First-principles data

We ran DFT (PBE) on KLaZr2O6 (Pmma) (-1.5% (001) biaxial strain) (remark: doubtful) and found that its hole eff. mass (directional harmonic avg.) is 2.703 m_0.
We ran DFT (r2SCAN) on AlBN2 (P-4m2) (-1.2% biaxial strain in the (001) plane) (remark: doubtful) and found that its hole eff. mass (directional harmonic avg.) is 0.721 m_0.
When tetragonal lead titanium oxide is calculated with rev-vdW-DF2, the hole eff. mass (directional harmonic avg.) is 0.493 m_0.
When Hf3ZrO8 (P1) (keeping the ZrTi3O8 lattice) is calculated with DFT (PBE), the hole eff. mass (directional harmonic avg.) is 1.806 m_0.
When KLaSn2O6 (P4/mmm) is calculated with DFT (PBE) (remark: doubtful), the hole eff. mass (directional harmonic avg.) is 2.101 m_0.
We ran vdW-DF on Mg3CdF8 (Cmmm) (remark: doubtful) and found that its hole eff. mass (directional harmonic avg.) is 1.661 m_0.
We ran DFT (PBE) on corundum-type indium sesquioxide (R-3c) (ε = +3% along [0001], all other strain components zero) (remark: doubtful) and found that its hole eff. mass (directional harmonic avg.) is 1.577 m_0.
We ran DFT (PBE) on WMoO6 (Pmm2) (remark: doubtful: the gap is so narrow that the bands may be inverted) and found that its hole eff. mass (directional harmonic avg.) is 1.712 m_0.
We ran DFT (PBEsol) on Na3BN2 (P2_1/c) (+0.8% (100) biaxial strain) and found that its hole eff. mass (directional harmonic avg.) is 3.429 m_0, its total energy per atom referenced to zero strain is 0.387 meV per atom and its average in-plane normal stress (+ tensile, − compressive) is 0.635 GPa.
We ran DFT (PBE) on SrCaO2 (P-6m2) and found that its hole eff. mass (directional harmonic avg.) is 0.812 m_0.
We ran mBJ on Ba2OCl2 (Cmmm) (remark: doubtful) and found that its hole eff. mass (directional harmonic avg.) is 5.091 m_0.
We ran SCAN on Mg4S3Te (Pm) (uniaxial strain ∥ [010]: +2.25%) and found that its hole eff. mass (directional harmonic avg.) is 0.747 m_0.
We ran TPSS on Sc2In2GaN5 (R3m) (+0.75% (0001) biaxial strain) and found that its hole eff. mass (directional harmonic avg.) is 0.682 m_0.
When NaCuTa2O6 (R3) (at 2 GPa) is calculated with AM05, the hole eff. mass (directional harmonic avg.) is 3.930 m_0.
We ran DFT (PBEsol) on Sc5AlIn2N8 (P2) (-2.25% biaxial (001) strain at constant perpendicular cell length) and found that its hole eff. mass (directional harmonic avg.) is 0.533 m_0, its total energy per atom referenced to zero strain is 19.89 meV per atom and its average in-plane normal stress (+ tensile, − compressive) is -12.94 GPa.
We ran DFT (r2SCAN) on PbSi4C5 (R3m) (-3.6% biaxial (0001) strain at constant perpendicular cell length) (remark: doubtful: the gap is so narrow that the bands may be inverted) and found that its hole eff. mass (directional harmonic avg.) is 0.587 m_0.
We ran DFT (PBEsol) on LaYScBiO6 (Pm) and found that its hole eff. mass (directional harmonic avg.) is 2.274 m_0.
When Hg3S2Se (R3) is calculated with mBJ, the hole eff. mass (directional harmonic avg.) is 0.177 m_0.
When a two-dimensional crystal of Bi2InSbS6 is calculated with DFT (r2SCAN), the hole eff. mass (directional harmonic avg.) is 1.032 m_0.
We ran DFT (r2SCAN) on B-Ta2O5 (C2/c) and found that its hole eff. mass (directional harmonic avg.) is 3.910 m_0.
When baria (BaO) (P4/nmm) (keeping the PbO lattice) is calculated with r²SCAN+D3(BJ) (remark: doubtful), the hole eff. mass (directional harmonic avg.) is 1.483 m_0.
When SrPbZr2O6 (Pmm2) is calculated with r²SCAN+rVV10 (remark: doubtful), the hole eff. mass (directional harmonic avg.) is 1.867 m_0.
We ran DFT (PBE) on PbSb2O6-type strontium metaantimonate and found that its hole eff. mass (directional harmonic avg.) is 3.663 m_0.
When B4N3P (Imm2) is calculated with PBE+D4 (remark: doubtful), the hole eff. mass (directional harmonic avg.) is 0.450 m_0.
We ran mBJ on MgInAlO4 (R3m) and found that its hole eff. mass (directional harmonic avg.) is 3.024 m_0.
We ran LDA (VWN) on HfPtS4 (P3m1) and found that its hole eff. mass (directional harmonic avg.) is 1.143 m_0.
When HfZr2SiO8 (Pm) is calculated with rSCAN, the hole eff. mass (directional harmonic avg.) is 2.139 m_0.
When Nb2O5 (Cmmm) (+2% uniaxial strain along [001], other dimensions held) is calculated with DFT (r2SCAN), the hole eff. mass (directional harmonic avg.) is 2.113 m_0, the total energy per atom referenced to zero strain is 10.95 meV per atom and the longitudinal stress in uniaxial tension (+) or compression (−) is 12.41 GPa.
When Ga2SeS (P3m1) is calculated with DFT (LDA), the hole eff. mass (directional harmonic avg.) is 0.260 m_0.
When Sr2HfTiO6 (Amm2) (uniaxial strain ∥ [010]: -4.5%) is calculated with DFT (PBEsol) (remark: doubtful), the hole eff. mass (directional harmonic avg.) is 1.443 m_0 and the total energy per atom referenced to zero strain is 20.90 meV per atom.
We ran DFT (PBEsol) on LaTa3O9 (C2/m) (-0.8% uniaxial strain along [001]) (remark: doubtful) and found that its hole eff. mass (directional harmonic avg.) is 1.633 m_0.
When orthorhombic lanthanum dititanate (Cmc2_1) (shear strain of +1.2% between the [010] and [100] directions) is calculated with DFT (PBEsol) (remark: doubtful), the hole eff. mass (directional harmonic avg.) is 3.890 m_0.